Computed values

- Sr₂HfPbO₆ (Fm3̄m, no. 225): GGA-PBE (remark: without LO-TO splitting) highest-frequency Γ mode without LO–TO splitting 785 cm^-1
- TaMoN₂ (P4/mmm, no. 123), in the TaNbN₂ lattice: TPSS (remark: doubtful) ⟨vF⟩ 5.474 10⁵ m/s